crystal  space group  functional  result
ordered Ga$_{0.5}$Al$_{0.5}$P  P$\bar{4}$m2, #115  RPA on RPBE's orbitals, for r2SCAN's lowest face  surface energy by the RPA 1.10 J/m²
La$_{5}$Ge$_{3}$  P6$_{3}$/mcm, #193  r2SCAN  largest atomic moment 0.15 μB; magnetisation 0.07 T; size of the spin polarisation at Fermi level 27 %; lead of parallel spins over the best other order 5 meV per magnetic atom